| Crystal | Symmetry | Method | K_0 [GPa] |
|---|---|---|---|
| Bi2GeO5 | Cmc2_1 | r2SCAN | 67 |
| Hf10NiSnSb4 | I422 | r2SCAN | 130 |
| InGaAl2N4 | Pmn2_1 | r2SCAN+rVV10 | 191 |